Computed values

| Formula | System | Functional | Remark | Result |
|---|---|---|---|---|
| Ru diffusing along the (10-12) grain boundary with symmetric tilt about [1-210] in hexagonal close-packed Ru | - | r²SCAN | this method missed its lab check | migration barrier of the Ru vacancy (along [1-210]) 2.05 eV; migration barrier of the Ru vacancy (along [10-1-1]) 2.53 eV; migration barrier of the Ru self-interstitial (along [1-210]) 0.15 eV |
| Ru self-diffusion along the coincidence interface of Ru(0001) with Ta-terminated WC-type TaN(0001) | matched at 16:13 surface cells, rotated by 13.9°, TaN strained by 2.2% and 2.2% | RPBE | the same calculation in r2SCAN missed its lab check; an idealized interface | migration barrier of the Ru vacancy (along [2-1-10]) 2.15 eV; migration barrier of the Ru vacancy (along [01-10]) 2.15 eV; migration barrier of the Ru self-interstitial (along [2-1-10]) 1.29 eV; migration barrier of the Ru self-interstitial (along [01-10]) 1.29 eV |